Simulation summary

We ran r2SCAN+U on CsMnGa2(PO4)3·2H2O in C2/c (remark: without LO-TO splitting) and found that its highest phonon wavenumber at q = 0 (without LO–TO splitting) is 3565 cm^-1. We ran r2SCAN+rVV10 on Sr2CaS3 in P-3m1 (remark: without LO-TO splitting) and found that its highest phonon wavenumber at q = 0 (without LO–TO splitting) is 297 cm^-1.